Q: What does r²SCAN ΔSCF on r²SCAN+rVV10 geometries give for a surface Ti atom (bonded to 8 Si, and to Cl and W of the adsorbate; level with the adsorbate-free surface's top heavy atom; one of 2 alike) beside intact adsorbed WCl5 on clean C54 TiSi2(001) surface (θ = 0.64 nm⁻²) (remark: its lab check passed, but had no case like this; the thin slab distorts; the surface is metastable, as it has a lower form; at best metastable, as a reacted form is lower)?
A: The ΔBE(Ti 2p3/2) vs. the substrate peak is 0.41 eV, the initial-state contribution to the substrate-referenced titanium 2p3/2 binding-energy shift is 0.92 eV and the final-state contribution to the Ti 2p3/2 core-level shift relative to the substrate peak is -0.51 eV.

Task: estimate the PBEsol ΔSCF on r²SCAN+rVV10 geometries result for a surface Ti atom (bonded to 5 O, and to C of the adsorbate; 0.4 Å below the adsorbate-free surface's top heavy atom; one of 2 alike) beside the adsorbed product of the step AlMe2* → AlMe* + Me* (earlier: AlMe3 monomer dissociates at its bond to Me) on clean (101)-oriented anatase-type TiO2 surface (θ = 0.86 nm⁻²) (remark: its lab check passed, but had no case like this; the product may have lower forms; less sure for a transition metal in a compound).
Answer: ΔBE(Ti 2p3/2) vs. the substrate peak -0.49 eV